Calculated properties

1. MgHfFe4 (#216), Ti atom occupying a Hf lattice site (Ti_Hf), 1 out of 4: optPBE-vdW (remark: doubtful) density of electronic states g(E) within roughly 0.4 eV on either side of the Fermi level 0.903 states/eV per atom, electron spin polarization in an energy window around EF -2.49 %, net spin magnetisation per cell 23.53 μ_B, maximum local spin moment 1.676 μ_B